cubic Fe4 Hf1 Pd1 (F-43m), neutral Pd_Hf center, 24 atoms/cell by MVS -> density of states within about 0.4 eV of the Fermi energy 0.682 states/eV per atom, electron spin polarization in an energy window around EF -56.16 %, net spin magnetic moment per cell 41.84 Bohr magnetons, largest atomic spin magnetic moment 2.769 Bohr magnetons
tetragonal Cr1 Pd6 Sn1 (P4/mmm), neutral Cr_Sn center, 32 atoms/cell by GGA-PBEsol -> density of states within about 0.4 eV of the Fermi energy 1.025 states/eV per atom, electron spin polarization in an energy window around EF 48.14 %, net spin magnetic moment per cell 13.93 Bohr magnetons, largest atomic spin magnetic moment 3.084 Bohr magnetons
hexagonal Ni1 Pt3 (P-6m2) by HISS -> density of states within about 0.4 eV of the Fermi energy 0.460 states/eV per atom, electron spin polarization in an energy window around EF -1.86 %, largest atomic spin magnetic moment 1.427 Bohr magnetons
tetragonal Ga1 Pt4 Si1 (P4/mmm) by r2SCAN meta-GGA -> density of states within about 0.4 eV of the Fermi energy 0.188 states/eV per atom
Ti4TaNb3C8 (C2/m), neutral Ta-on-Ti antisite (site 1 of 2), 48-atom cell by HSE06 hybrid DFT -> density of states within about 0.4 eV of the Fermi energy 0.255 states/eV per atom
tetragonal Au1 Pd2 Sn1 (P4/mmm), neutral V_Pd center (next to 4 Au, 4 Pd and 4 Sn), 32 atoms/cell by r2SCAN meta-GGA -> density of states within about 0.4 eV of the Fermi energy 0.477 states/eV per atom
hexagonal Al3 Ir1 (P6_3/mmc), In_Al center (3-fold site), doped with 1.85% indium by MS-PBEl (remark: doubtful: the cells may differ in a second way, such as a distortion that only some of them made, so their differences needn't come from the stated change) -> density of states within about 0.4 eV of the Fermi energy 0.205 states/eV per atom
rhombohedral Ir3 S8 (R-3), Se_S center (4-fold site), 1/24 substitution by optB88-vdW -> density of states within about 0.4 eV of the Fermi energy 0.296 states/eV per atom
Co2AlGe (P4/mmm), neutral Al-on-Co antisite, 32-atom cell by r2SCAN+rVV10 -> density of states within about 0.4 eV of the Fermi energy 0.514 states/eV per atom
hexagonal niobium diselenide (P-6m2), Ir_Nb center (site 1 of 3), 1/12 substitution by HSE06+D3(BJ) -> density of states within about 0.4 eV of the Fermi energy 0.476 states/eV per atom
monoclinic Ca3 In3 Zn8 (C2/m), neutral V_In center (12-fold site), 28 atoms/cell by vdW-DF2 -> density of states within about 0.4 eV of the Fermi energy 0.490 states/eV per atom
tetragonal zirconium monosulfide (P4/nmm), Au_Zr center, 1/16 substitution by AM05 -> density of states within about 0.4 eV of the Fermi energy 0.555 states/eV per atom
trigonal As1 Sn2 Te1 (P-3m1), Se_Te center (site 2 of 2), 1/9 substitution by N12 -> density of states within about 0.4 eV of the Fermi energy 0.472 states/eV per atom
rhombohedral Ni3 V1 Zr2 (R-3m), neutral Vac_Zr center, 24 atoms/cell by MS1 -> density of states within about 0.4 eV of the Fermi energy 0.956 states/eV per atom, electron spin polarization in an energy window around EF 5.79 %, net spin magnetic moment per cell 7.243 Bohr magnetons, largest atomic spin magnetic moment 1.332 Bohr magnetons
tetragonal Cu9 Pd1 Rh2 (P4/mmm) by HSEsol -> density of states within about 0.4 eV of the Fermi energy 0.437 states/eV per atom
YPd3Au4 (C2/m), neutral Y interstitial, 32-atom cell by r2SCAN+SOC (remark: doubtful: a label or description may not fit the structure that was computed) -> density of states within about 0.4 eV of the Fermi energy 0.380 states/eV per atom
Pd5Au3 (Cmmm) by rVV10 -> density of states within about 0.4 eV of the Fermi energy 1.197 states/eV per atom
hexagonal Ag2 Au3 Sr1 (P6/mmm), Li_Au center, 1/18 substitution by GGA-PBEsol -> density of states within about 0.4 eV of the Fermi energy 0.370 states/eV per atom
tetragonal Cu4 Nb4 Si4 Ta1 (I4/m), neutral V_Nb center, 26 atoms/cell by r2SCAN meta-GGA -> density of states within about 0.4 eV of the Fermi energy 0.389 states/eV per atom
Fe3Co4Pt (I4/mmm), neutral Fe-on-Co antisite, 32-atom cell by GGA-PBEsol -> density of states within about 0.4 eV of the Fermi energy 0.854 states/eV per atom, electron spin polarization in an energy window around EF -45.63 %, net spin magnetic moment per cell 62.02 Bohr magnetons, largest atomic spin magnetic moment 2.859 Bohr magnetons
cubic B1 Ru3 Ta1 (Pm-3m), neutral V_Ta center, 35 atoms/cell by HSE06 hybrid DFT -> density of states within about 0.4 eV of the Fermi energy 0.289 states/eV per atom
Sr4ZnIn (P4/mmm) by r2SCAN-L -> density of states within about 0.4 eV of the Fermi energy 0.814 states/eV per atom
tetragonal Au1 Ca2 Ge4 Ni3 (P-4m2) by r2SCAN+rVV10 -> density of states within about 0.4 eV of the Fermi energy 0.484 states/eV per atom
cubic C1 In2 Y6 (Fm-3m), Si_C center, 1/4 substitution by r2SCAN+SOC -> density of states within about 0.4 eV of the Fermi energy 0.693 states/eV per atom
orthorhombic Co1 Fe3 Ni2 Pt2 (Pmmm) by r2SCAN meta-GGA -> density of states within about 0.4 eV of the Fermi energy 0.574 states/eV per atom, electron spin polarization in an energy window around EF -55.76 %, largest atomic spin magnetic moment 3.209 Bohr magnetons
orthorhombic Ga1 Rh1 Y1 (Pnma) by DFT-LDA -> density of states within about 0.4 eV of the Fermi energy 0.602 states/eV per atom
orthorhombic Co8 Nb1 Ta2 Ti1 (Pmm2), neutral Ti_Co center (site 4 of 4), 24 atoms/cell by r2SCAN meta-GGA (remark: doubtful) -> density of states within about 0.4 eV of the Fermi energy 1.098 states/eV per atom, electron spin polarization in an energy window around EF -3.58 %, net spin magnetic moment per cell 20.11 Bohr magnetons, largest atomic spin magnetic moment 1.576 Bohr magnetons
Sn5Ge7 (P-4m2), In substituting for Ge (site 4 of 4), 1 in 14 by r2SCAN+SOC -> density of states within about 0.4 eV of the Fermi energy 0.136 states/eV per atom
tetragonal Cu4 In1 La2 Zn3 (P-4m2), neutral V_Cu center (site 2 of 3), 30 atoms/cell by r2SCAN meta-GGA -> density of states within about 0.4 eV of the Fermi energy 0.633 states/eV per atom
Ba2Au2Sn (C2/m) by SCAN+rVV10 -> density of states within about 0.4 eV of the Fermi energy 0.402 states/eV per atom
orthorhombic Ru6 Ta5 W1 (Immm) by r2SCAN+rVV10+SOC -> density of states within about 0.4 eV of the Fermi energy 0.509 states/eV per atom
rhombohedral Ge2 Se3 (R-3m), P_Se center (6-fold site), 1/21 substitution by SCAN -> density of states within about 0.4 eV of the Fermi energy 0.386 states/eV per atom